[r²SCAN+rVV10 on rev-vdW-DF2 geometries] bare Cu(100), ordered monolayer of the sulfonic acid C18H38O3S (R-SO3H → RSO3* + ½ H2, R = octadecyl), 5.26 molecules per nm², 2 per cell (remark: this kind of calculation missed its lab check; such changes were mostly too negative): ΔΦ = -0.62 eV